Calculations on RhRuY4 [C2/c] with r²SCAN yield an ε2^inter(3 eV) of 15 and an ε2^inter(5 eV) of 6.1.
Calculations on In2ZrSc [P4/mmm] with r²SCAN yield an absorption cross section per particle volume (C_abs/V) for a small sphere immersed in water, 400 to 700 nm of 13 μm²/μm³ and an absorption cross section per particle volume (C_abs/V) for a small sphere immersed in water, 700 to 1350 nm of 7.1 μm²/μm³.